Simulation summary

crystal & space group & system & functional & remark & result \\
\hline
a-In-Zn-O (cation ratio In:Zn = 2:1) & - & Zn atom (neighbours O at 1.88, 1.91 and 2.01 Å; H at 1.93 Å; nearest metal In at 3.14 Å; 1.93 Å from the defect) at an O vacancy holding one H (charge +1; as H on metal; the missing O was bonded to 3 In and 1 Zn; nearest metals Zn at 2.0 Å, In at 2.1 Å, In at 2.2 Å, In at 2.8 Å and In at 3.5 Å) & DFT (r2SCAN) & such values missed their lab check; a learned potential made the glass; the sign means little, as η is near 1 & quadrupole coupling C_Q of ⁶⁷Zn 34.2 MHz; field-gradient asymmetry η 0.93 \\
zinc-blende ZnSe & F-43m & Ti-on-Zn substitution (Ti(Zn)), most stable configuration of each charge state & DD-r2SCAN & not checked against measurements & lowest principal value of the elastic dipole (positive if it expands the crystal) (charge +1, Fermi level at the valence band top) 3.8 eV; middle principal value of the elastic dipole (positive if it expands the crystal) (charge +1, Fermi level at the valence band top) 3.8 eV; highest principal value of the elastic dipole (positive if it expands the crystal) (charge +1, Fermi level at the valence band top) 4.6 eV \\
luzonite Ga3AlAs4 & P-43m & K on Ga's site, an ordered alloy & hybrid DFT (HSE06) & - & transition level above valence band (+1/0) 0.28 eV; transition level below conduction band (+1/0) 1.40 eV \\
Zn at the Σ11 (113)[1-10] symmetric tilt grain boundary in fcc Al & - & substituting on the most compressed Al site, one solute atom per 0.93 nm² & DFT (r2SCAN) & this method missed its lab check & segregation energy from a substitutional site in bulk Al (negative if bound) 0.03 eV \\